Crystal; Symmetry; Case; Functional; Remark; Result; expt.
cubic TiO2; Fm-3m; -; DFT-PBE; -; m_h* (harmonic average over directions) 0.575 m0; TiO2 (anatase, I41/amd): hole mass 0.8 m_e
Li3TaO4; Pmn2_1; -0.5% uniaxial strain along [001]; DFT-r2SCAN; doubtful; m_h* (harmonic average over directions) 3.460 m0; -
ZrSiC2; P6_3mc; -0.75% biaxial strain in the (0001) plane; GLLB-SC; -; m_h* (harmonic average over directions) 0.788 m0; -
15R-ZnS; -; +2.25% shear strain between [1-100] and [0001]; BLYP; -; "m_h* (harmonic average over directions) 0.429 m0; E_strained − E_unstrained 0.985 meV atom⁻¹; τ_shear 0.616 GPa"; unstrained ZnS (phase not stated): hole mass 0.59 m_e
Sr2HfSnO6; I4/m; -; DFT-r2SCAN; doubtful; m_h* (harmonic average over directions) 1.950 m0; -
cubic perovskite BaZrO3; -; -; revPBE; doubtful; m_h* (harmonic average over directions) 1.258 m0; -
perovskite MgGeO3; Pnma; -3% uniaxial strain along [001]; DFT-PBEsol; doubtful; m_h* (harmonic average over directions) 2.946 m0; -
HfZr2TiO8; C222; -3% biaxial strain in the (001) plane, other dimensions held; DFT (LDA); doubtful; m_h* (harmonic average over directions) 2.282 m0; -
Mo2SSe3; P-3m1; +0.75% biaxial strain in the (0001) plane; GFN1-xTB (tight binding); doubtful: it relaxed to a cell whose proportions differ from the given one's by over 8%; "m_h* (harmonic average over directions) 1.096 m0; E_strained − E_unstrained 1.110 meV atom⁻¹; avg. in-plane stress (+ = tension) 1.179 GPa"; -
Ca2WTeO8; I-4; -2% biaxial strain in the (100) plane; DFT-PBEsol; doubtful; m_h* (harmonic average over directions) 5.222 m0; -
high quartz (SiO2); -; -1.2% biaxial strain in the (11-20) plane; DFT-PBE; doubtful; m_h* (harmonic average over directions) 3.108 m0; -
15R-SiC; -; +0.5% biaxial strain in the (0001) plane; DFT-PBEsol; -; "m_h* (harmonic average over directions) 0.615 m0; E_strained − E_unstrained 0.949 meV atom⁻¹; avg. in-plane stress (+ = tension) 2.923 GPa"; unstrained SiC (6H, P63mc): hole mass 1 m_e
Ba2TiSnO6; Amm2; +2.4% uniaxial strain along [001]; GLLB-SC; doubtful; m_h* (harmonic average over directions) 1.352 m0; -
BaSrZrTiO6; Pmm2; +4.5% biaxial strain in the (001) plane, other dimensions held; DFT-r2SCAN; doubtful; m_h* (harmonic average over directions) 1.636 m0; -
ScIn2AlN4; C2/m; -; revTPSS; -; m_h* (harmonic average over directions) 0.458 m0; -
SnGeSi2O8; P1; -1.2% biaxial strain in the (001) plane; PW91; -; m_h* (harmonic average over directions) 3.052 m0; -